compound	symmetry	method	mean density of states in a window of roughly ±0.2 eV centred on EF [states/eV per atom]
Hf2N	P42/mnm	GGA-PBEsol	0.420
Y4Te3	R-3m, No. 166	r²SCAN+rVV10	0.589